DFT results

compound & system & functional & remark & barrier height from the separately adsorbed reactants [eV] \\
\hline
Langmuir–Hinshelwood step BH₃* + Cl* → BH₂* + HCl* on the (111) surface of Rh precovered with 4.0 Cl per nm² & slab area 1.01 × 10⁻¹⁴ cm² per cell & RPBE//rev-vdW-DF2 & only an estimate, as no saddle converged; the top lies below the separated reactants or products & 0.77 \\
reaction Mo(CH₂CHCH₂)* + O* → Mo(CH₂CCH₂)* + OH* on the Mo(111) surface & - & optB88-vdW//rev-vdW-DF2 & the same calculation in rev-vdW-DF2 missed its lab check & 1.32 \\
reaction Ru(EtCp)(dmpd)* + H* → Ru(dmpd)* + EtCpH* on Ru(10-15) & EtCpH: 1-ethylcyclopentadiene, dmpd: 2,4-dimethylpentadienyl & rev-vdW-DF2 & this method missed its lab check; the path may rise further; the barrier may be far too high, as the path may not begin at the reactant's lowest pose; only an estimate, as no saddle converged & 1.82 \\
the reaction CuCl* + Al* → AlCl* + Cu* on Cu(111) & - & r2SCAN+rVV10//rev-vdW-DF2 & the same calculation in rev-vdW-DF2 missed its lab check; the saddle is only one stage's, and another may be higher; a lower minimum lies just before the saddle; DFT didn't follow the whole path; the top lies below the separated reactants or products & -0.18 \\
C₆H₆(a) + O(a) → cyclo[CCHCHCHCHCH](a) + OH(a) step on the Ir(111) slab & - & r2SCAN+rVV10//rev-vdW-DF2 & the same calculation in rev-vdW-DF2 missed its lab check & 1.92 \\